We ran SevenNet-0 (machine-learned potential) on CuZrMg2 [P4/mmm] (remark: doubtful: it relaxed to a cell whose proportions differ from the given one's by over 8%) and found that its formation energy is 0.02 eV per atom.
We ran r²SCAN on GaIn3P4 [P-4m2] and found that its formation energy is -0.39 eV per atom.
When Nb2Tl [I4/mmm] is calculated with SevenNet-0 (machine-learned potential), the elastic constant C44 is 48.96 GPa, the Poisson's ratio (Hill average) is 0.385, the longitudinal speed of sound in a polycrystal is 3.707 km/s, the transverse speed of sound in a polycrystal is 1.605 km/s and the elastic Debye temperature is 197.9 K.
When hexagonal Pd2Ge [P-62m] (+3.6% shear strain between [0001] and [11-20]) is calculated with r²SCAN, the density of states within about 0.2 eV of the Fermi level is 0.238 states/eV per atom, the energy relative to the unstrained cell is 4.995 meV/atom and the shear stress is 2.938 GPa.
We ran GGA-PBEsol on NbBiBa2O6 [C2/m] and found that its volume is 15.5 Å³ per atom.
When tantalum disilicide (TaSi2) [Cmcm] (using the HfSi2 cell parameters) is calculated with SG4, the density of states within about 0.2 eV of the Fermi level is 0.460 states/eV per atom.
When C40 VSi2 [P6222] (+2% biaxial strain in the (11-20) plane) is calculated with GGA-PBEsol, the density of states within about 0.2 eV of the Fermi level is 0.617 states/eV per atom, the energy relative to the unstrained cell is 14.36 meV/atom and the mean in-plane stress, positive in tension is 8.758 GPa.
We ran LDA on PbLa3O2 [Fmmm] and found that its calculated band gap is 0.00 eV.